DFT results

Q: What does TPSS give for the lead iron titanium oxide PbFe2TiO6 (R3) (using the BaFe2TiO6 cell parameters)?
A: The net magnetic moment μ is 0.0 Bohr magnetons per atom.